Calculations on tetragonal Rb2ZnGeSe4 in P4_2/mcm with r2SCAN (remark: doubtful) yield a mh* (harmonic average over directions) of 0.913 m_e. Calculations on monoclinic ordered Cs1.5K0.5AgSb in Pm with rMGGAC yield a mh* (harmonic average over directions) of 2.360 m_e.